{"formula": "amorphous HfO2 bearing 6.7 fluorine atoms per square nanometer", "case": "surface Hf atom (bonded to 6 O, and to F of the adsorbate; 3.8 Å below the adsorbate-free surface's top heavy atom; one of 2 alike) beside reacted NF3 (split into NO (with O from the slab, with no bond to the surface) and 3 × F (on Hf)), adsorbed at an areal density of 0.84/nm²", "xc": "r2SCAN+rVV10", "remark": "one small patch, and a learned potential made the glass; the surface is metastable, as it has a lower form; other products may be lower", "smallest bonded Hf–O distance [Å]": 2.03, "d_max(Hf–O) [Å]": 2.30, "Hf(surface)-F(adsorbate) bond distance [Å]": 2.55}